[PBEsol] SrO2 (C2/c): bulk modulus B0 = 75 GPa
[r2SCAN] RbCdSbBr2Cl4 (C2): ΔEf = -1.36 eV per atom
[PET-MAD-S 1.6 (machine-learned potential)] MgScPtRh (F-43m): average volume per atom = 15.9 Å³/atom
[r2SCAN] Ca2NiAuIn4 (Amm2): ΔEf = -0.53 eV per atom
[r²SCAN+rVV10] ScGeSbTe4 (R3m), +3% biaxial strain in the (0001) plane, other dimensions held: lowest zone-center optical phonon frequency (negative if imaginary) = 28.60 cm-1
[PBEsol] ordered ZrTa0.5Nb0.5Ge (Immm), +1.5% biaxial strain in the (001) plane (remark: without LO-TO splitting): ω_max(Γ) = 259 cm-1
[PBEsol] Zr2AuAs4 (P-4m2) (remark: without LO-TO splitting): ω_max(Γ) = 231 cm-1
[PBEsol] ordered Rb0.5K0.5Sr0.25Ca0.75Sb (Fmm2): ΔEf = -0.79 eV per atom
[PET-OMAD-S (machine-learned potential)] B1 CdS, +4.5% uniaxial strain along [001], other dimensions held: energy difference ΔE with respect to the unstrained lattice = 14.06 meV per atom, σ (uniaxial, tension positive) = 4.656 GPa
[HSE06+D3] N (P63/mmc) (remark: doubtful: two programs disagree under rev-vdW-DF2): a = 3.668 Å, cell parameter along the c axis = 7.430 Å; vs experimental value: a = 4.042, c = 6.601 Å (β, hexagonal close-packed)
[HSE06] Ti2NiAl9 (P-1): ΔEf = -0.26 eV per atom
[r2SCAN] Hf3Cu (P4/mmm): density = 12.79 g/cm3, nearest-neighbor distance averaged over all atoms = 2.896 Å, a = 3.150 Å, cell parameter along the c axis = 7.836 Å, average distance from the Cu site to its 12 nearest neighbors = 2.931 Å
[PBEsol] Sr2Ge (Fm-3m): arithmetic mean of the Voigt and Reuss shear moduli = 17.75 GPa, modulus of elasticity (Hill average) = 44.48 GPa, elastic stiffness constant C11 = 65.99 GPa, elastic stiffness constant C12 = 12.00 GPa, elastic stiffness constant C44 = 13.33 GPa
[LDA (VWN)] ordered Sc0.5In0.5N (I41/amd), at 7.5 GPa: calculated Eg^dir = 1.905 eV
[rev-vdW-DF2] Mg2Ni4AsP3 (Amm2), +1.8% shear strain between [100] and [001]: N(E) within ~0.2 eV of EF = 0.438 states/eV per atom
[PBEsol] A15 Ta3Pt: ΔEf = -0.42 eV per atom